First-principles data

Within r²SCAN on HSE06 geometries, interstitial H in monoclinic ZrO2 (charge 0, spin 1/2, about C1 symmetry, nucleus: Zr with 7 O at 2.08 to 2.26 Å, 3.24 Å from the atom with the most spin) (remark: not checked against measurements; this charge is never the stable one) is found to have a quadrupole coupling eQVzz/h of ⁹¹Zr of -14.3 MHz.